compound & space group & case & method & remark & result \\
\hline
C substituting for Si at the coincidence interface of tetragonal MoSi2(110) with bcc Ta(110) & - & substituting on the most compressed Si site, one solute atom per 1.06 nm², matched at 3:7 surface cells, rotated by 24.7°, Ta strained by 1.4% and -3.1% & r2SCAN & not checked against measurements; an idealized interface, with no sites tried inside the Ta & bulk-to-segregation-site energy difference for the solute, substitutional in bulk MoSi$_2$ as reference (negative = exothermic segregation) -0.23 eV \\
pristine GaN (10$\bar{1}$0) facet & - & surface Ga atom (bonded to 3 N, and to O of the adsorbate; level with the adsorbate-free surface's top heavy atom; one of 2 alike) beside reacted RuO4 (split into O3Ru (on Ga and N) and O (on Ga)), adsorbate coverage of 1.01 per nm² & HSE06 ΔSCF on r²SCAN+rVV10 geometries & its lab check passed, but had no case like this; its calibration, in a metal, may not carry over; other products may be lower & Ga 2p3/2 core-level binding energy (CLBE, from the surface's pre-adsorption vacuum level, aligned to one measured peak) 1121.80 eV \\
gas-phase silyl-transfer TS leading from the reactants GeH$_4$ and SiHCl$_3$ to the products GeH$_3$SiCl$_3$ and H$_2$ & - & singlet PES & ωB97X-D3(BJ) & - & interatomic distance R(Ge-H) of the cleaving bond 1.86 Å; MBO(Ge–H) for the breaking bond 0.25; interatomic distance R(H-Si) of the cleaving bond 1.63 Å; MBO(H–Si) for the breaking bond 0.54; forming Ge–Si bond length 2.65 Å; Mayer bond order of the developing germanium–silicon bond 0.56 \\
pre-reaction complex of the gas-phase protolysis Ta(NH$_2$)$_2$Br$_3$ + NH$_3$ → Ta(NH$_2$)$_3$Br$_2$ + HBr & - & calculated as a singlet & PBE0-D3(BJ)//ωB97X-D3(BJ) & not checked against measurements & ΔH_298 with respect to the isolated reactants -103.5 kJ mol⁻¹ \\
MoN & Pnma & Ga migration by the vacancy mechanism, on Mo's site, paired with a vacancy of Mo, axes b < c < a, rich limits set by the pure elements or spontaneous vacancies, ignoring other compounds & r2SCAN & this method missed its lab check; the perfect host can distort, which makes this less sure; a structure wasn't relaxed in its final electronic state; diffusion in real samples may be far faster & diffusion activation energy at the equilibrium vacancy concentration under Mo-rich conditions 3.43 eV; diffusion activation energy at the equilibrium vacancy concentration under N-rich conditions 2.40 eV \\
clean m-HfO$_2$(001) & - & O atom (bonded to 2 O) of intact adsorbed O3, adsorbate coverage of 0.95 per nm² & PBEsol ΔSCF on r²SCAN+rVV10 geometries & not checked against measurements; the surface is metastable, as it has a lower form; at best metastable, as a reacted form is lower; a bond of the surface opens; less sure, as electrons probably drifted into a level that the hole pulls down & O 1s CLS vs. O bonded to 2 O in gas-phase O$_3$ -6.71 eV \\
third transition state in the aqueous cleavage of the Hf-O bond of Hf(OH)3-OZr(OH)3 (a cluster model of doped or mixed HfO2) by H2O2 (keeping its O-O bond) & - & 3 further explicit waters, etchant at 1 mol/L, a path on which the metal first binds the new group; at this point: H transfer & B3LYP-D4/C-PCM & - & r(Hf–O_leaving) 2.173 Å; magnitude of the imaginary vibrational frequency 463 cm-1 \\
hydroxylated α-Al2O3(0001), with 15.3 bridging OH per nm² & - & band of the symmetric N-C stretch of CH3 bonded to N (mixed with the bend of OH bonded to two Al; rock of CH3 bonded to N; one mode per cell) at the reacting site before the step O-H* + O-SiMe2(NMe2)* → (O)2SiMe2* + HNMe2 (earlier: SiMe2(NMe2)2 binds at O-H and loses NMe2 as HNMe2), 1.4 nm² cell & r²SCAN+rVV10 & such values missed their lab check in r2SCAN+rVV10 & harmonic vibrational frequency 981 cm-1 \\
lone Re adatom on an octahedrally coordinated (1T) HfS$_2$ monolayer & - & without surface reaction & PBEsol & the same calculation in r2SCAN+rVV10 missed its lab check & E$_b$ = E$_{slab}$ + E$_{atom}$ − E$_{slab}$+atom 5.17 eV \\
unmodified ruthenium (0001) & - & ordered monolayer of C6H6O (R-OH → RO* + ½ H2, R = phenyl), molecules packed at 3.97 per nm², 2 to a cell & BEEF-vdW on rev-vdW-DF2 geometries & this kind of calculation missed its lab check; such changes were mostly too negative; a ring has leant over, and binds through its carbons & ΔΦ -0.81 eV \\
rutile (TiO$_2$) & - & Pd$_\text{Ti}$ defect, charge +2, spin 1, about Cs symmetry, nucleus: O with 1 Pd at 1.94 Å and 2 Ti at 2.14 to 2.18 Å, with the most spin, mean of 2 alike & r²SCAN on HSE06 geometries & a lower, rearranged state exists; in a test radical the isotropic part was over 25% off the all-electron value & isotropic hyperfine interaction with the oxygen-17 nucleus -40.1 MHz; anisotropic ¹⁷O hyperfine coupling constant b (A∥ = a + 2b) -49.6 MHz \\
SiH$_4$(ads) → SiH$_3$(ads) + H(ads) on acetylacetonate-covered Mo(321) (1.8 ligands/nm²) & - & 1.67 nm² cell, acac: acetylacetonate & optB88-vdW//rev-vdW-DF2 & the same calculation in rev-vdW-DF2 missed its lab check on clean surfaces' barriers; the layer has a lower arrangement that the search missed & activation energy of the reverse reaction from the separately adsorbed products 1.68 eV; apparent activation energy relative to the gas-phase reactant -1.46 eV \\
oxygen-deficient ferroelectric o-phase ZrO$_2$ (Pca2_1), uncompensated, O-site vacancy fraction 3.12% & - & Zr$_{32}$O$_{62}$ supercell of a (111) film at 0% biaxial strain, uniform switching path through the tetragonal structure & HSE06 on r²SCAN+rVV10 geometries & not checked against measurements & transition-state energy for polarization switching, relative to the initial polar state 41.8 meV per formula unit \\
thermal ALD of CuAl2 on Al/Cu-terminated θ-CuAl2(101) from [CuCl]3, then Al(C2H5)3 & - & doses: 10 Pa for 2 s then 100 Pa for 10 s, with 5 s purges & a mean-field microkinetic model on r²SCAN+rVV10//rev-vdW-DF2 (worse than guessing on published processes) & this model missed its lab check; growth may be false or begin too cold, as the functionals may put it too far downhill; growth from the precursor alone may be false; saturation is unsure, as dense layers rebuild the surface; unlimited, CVD-like growth from an endless supply of gas, off the film's composition, with solid C favoured; the amount may depend on the film's assumed reach; the co-reactant alone keeps depositing its own metal & net Al GPC at 300 °C 72 atoms/nm²; net Cu GPC at 300 °C 67 atoms/nm²; net Al GPC at 400 °C 2100 atoms/nm²; net Cu GPC at 400 °C 88 atoms/nm² \\
free-standing (0001) film of 4 cation layers cut from hexagonal (P-3m1) La$_2$O$_3$ & - & indexed with a = 3.9 Å, b = 3.9 Å, c = 6.1 Å, (2×2) slab, each surface with 5 adsorbed HF per 53 Å² & LDA on r²SCAN+rVV10 geometries & not checked against measurements; the film left that phase as it relaxed, and what it became depends on the search; the phase may yet survive in DFT; sensitive to the arrangement of H & absolute vacuum-level difference between the two surfaces 0.00 eV \\
gas-phase dissociative electron attachment e⁻ + Sc(OEt)3 → Sc(OEt)2 + OEt⁻ & - & - & B2GP-PLYP-D3(BJ)//ωB97X-D3(BJ) & not checked against measurements & 0 K thermochemical threshold energy 3.32 eV \\
(001)Si/Si$_4$O$_5$N$_2$ structure & - & O atom (bonded to 2 Si at 1.64 to 1.70 Å with an angle of 152°; 2.5 Å from the defect's centre; 2.7 Å into the amorphous Si4O5N2 from the interface) at an O vacancy with added F (charge +1; 0.3 Å into the amorphous Si4O5N2 from the interface) in a stack & HSE06 ΔSCF & atoms' shifts narrowly missed their lab check; one small model of the interface & oxygen 1s binding energy minus its average over the interior of the amorphous Si$_4$O$_5$N$_2$ lacking the defect 1.13 eV \\
diffusion of the pair of substitutional Mg and a vacancy on Si sites along the (114)[1-10] symmetric tilt grain boundary in C11b MoSi2 & - & - & r2SCAN & not checked against measurements; may be too low, as the bulk's cell is small & migration barrier in the easiest direction minus the bulk's, plus the segregation energy -2.52 eV \\
gaseous Hf(SiCl3)(NMe2)3 & - & name: tris(dimethylamido)(trichlorosilyl)hafnium & binary-encounter-Bethe (BEB) theory on G0W0 levels//ωB97X-D3(BJ) & not checked against measurements & total electron-impact ionization cross section Q$_{ion}$(70 eV) 44.4 Å²; total electron-impact ionization cross section Q$_{ion}$(100 eV) 42.7 Å²; total electron-impact ionization cross section Q$_{ion}$(200 eV) 33.3 Å²; total electron-impact ionization cross section Q$_{ion}$(500 eV) 19.2 Å²; total electron-impact ionization cross section Q$_{ion}$(1000 eV) 11.6 Å² \\
gaseous NbF5(NMe3) & - & name: pentafluoro(trimethylamine)niobium & ωB97M-V//ωB97X-D3(BJ) & - & Nb 4d character of the excess-electron orbital in the relaxed anion 72 %; F 2p character of the excess-electron orbital in the relaxed anion 19 %; proportion of the additional electron's orbital in the relaxed negative ion not described by the free atoms' occupied shells 9 %; √⟨r²⟩ of the excess-electron orbital at the anion's equilibrium structure 1.3 Å \\
β-Si$_3$N$_4$(10$\bar{1}$0) surface terminated with 4.5 NH$_2$ and 4.5 NH per nm² & - & band of the wag of NH2 bonded to Si (one mode per cell) at the reacting site after the step N-H* + SiMe3(NMe2) → N-SiMe3* + HNMe2, 1.3 nm² supercell & rev-vdW-DF2 & such values missed their lab check in r2SCAN+rVV10; the product may have lower forms; less sure, as it couples to atoms that were held & harmonic vibrational frequency 715 cm-1 \\
As$_2$Se$_3$ in non-crystalline form & - & reaction Se-Se + HF → Se-F + H-Se of one molecule with one Se-Se bond, 3-bond average, typical sites & r²SCAN on r²SCAN+rVV10 geometries & the same calculation in r2SCAN+rVV10 missed its lab check on reaction energies; a learned potential made the glass; many such bonds gave no path; at some sites the attacked bond doesn't fully break & product-state energy with the free molecule plus empty glass as the zero of energy (negative = more stable) 1.43 eV \\
α-cristobalite SiO$_2$(101) with 4.9 NH$_2$ per nm² & - & etch step (*O)SiF3 + HF(g) + HF(g) → *OH + HF(g) + SiF4(g) (HF breaking the last Si-O back bond, with a second HF as the proton's relay; once the site has reacted with 2 HF), 1.63 nm² supercell & transition-state theory on rev-vdW-DF2//r²SCAN+rVV10 & r2SCAN+rVV10 missed its lab check on barriers; a higher saddle may lie on the way; a lower path may exist; a proton is already shared or passed in the adsorbed state; other bonds change too; the surface is metastable, as it has a lower form & log10 of the forward rate constant (s⁻¹) at 25 °C, starting from the adsorbed reactant -16.4; log10 of the forward rate constant (s⁻¹) at 250 °C, starting from the adsorbed reactant -3.7; log10 of the forward rate constant (s⁻¹) at 600 °C, starting from the adsorbed reactant 3.1 \\
one fluorine atom introduced into the amorphous W$_4$N structure & - & averaged over cells, highest saddle of the easiest percolating path & r2SCAN & a learned potential made the glass & nearest-neighbour distance of F 2.04 Å; coordination of F 3.3 \\